First-principles data

Crystal & Case & Functional & Remark & Average angle between the molecular tails and the surface normal [degrees] \\
\hline
adsorbate-free Mo(110) surface & ordered monolayer of the phosphonic acid C12H27O3P (R-PO(OH)2 → RPO3H* + ½ H2, R = dodecyl), coverage 4.09 molecules nm⁻², 2 per surface cell & rev-vdW-DF2 & this kind of calculation missed its lab check; such tilts were far too large & 43 \\
bare ($\bar{1}$11)-oriented monoclinic HfO$_{2}$ surface & ordered monolayer of the phosphonic acid C18H39O3P (R-PO(OH)2 → RPO3H* + H*, R = octadecyl, H* on a surface anion), coverage 4.58 molecules nm⁻², 2 per surface cell & rev-vdW-DF2 & this kind of calculation missed its lab check; such tilts were far too large; a proton has passed between the heads, so the equation gives their average form & 39 \\